| Formula | Symmetry | Method | Energy spacing of the two uppermost valence bands [eV] |
|---|---|---|---|
| Cs4Se7V2 | C2/m, no. 12 | r2SCAN+rVV10 | 0.28 |
| CdGaO5Sb | C2/c, no. 15 | r²SCAN | 0.04 |
| AgGaGe2O6 | C2/c, no. 15 | r²SCAN | 0.07 |
| Cl4Fr2Se | I4/mmm, no. 139 | r2SCAN+rVV10 | 1.09 |
| C10H10Cl2N2S2Zn | C2/c | r2SCAN+rVV10 | 0.00 |
| BeGeNa2O4 | P2_1/c, no. 14 | r²SCAN | 0.00 |
| Cs2CdCr4O14·2H2O | P-1, no. 2 | r²SCAN | 0.05 |
| Ga5As3S3 | Pmm2 | r²SCAN | 0.23 |
| MoN6Th3 | Cmc2_1, no. 36 | r²SCAN | 0.12 |
| K3ScTe3 | C2/m | r2SCAN+rVV10 | 0.04 |
| O6SeU | P2_1/c, no. 14 | r²SCAN | 0.00 |
| C12H14B2F8N2 | P21/c | r2SCAN+rVV10 | 0.00 |
| Ba2Cl7Sc | P2_1/c, no. 14 | r2SCAN+rVV10 | 0.00 |
| Ba2BeP2 | Ibam, no. 72 | r2SCAN+rVV10 | 0.04 |
| C10H9Mo2N3O8 | P-1 | r2SCAN+rVV10 | 0.02 |
| Na3Li3MgCl8 | R-3m | r²SCAN | 0.00 |
| B10Cs2Na2O17 | C2/c, no. 15 | r²SCAN | 0.03 |
| Ag2Se4Sn3 | C2/m, no. 12 | r2SCAN+rVV10 | 0.46 |
| Pb5Zr3Ti2O15 | Cm | r²SCAN | 0.12 |
| C6H15Cu6NS5 | P-1, no. 2 | r2SCAN+rVV10 | 0.04 |
| Ca4P2Te | Fd-3m, no. 227 | r2SCAN+rVV10 | 0.00 |
| AlF6NaPb | P-31c, no. 163 | r²SCAN | 0.54 |
| I8Li6Sn | Fm-3m, no. 225 | r2SCAN+rVV10 | 1.10 |
| Cr2O8SrTl2 | R-3m, no. 166 | r²SCAN | 0.47 |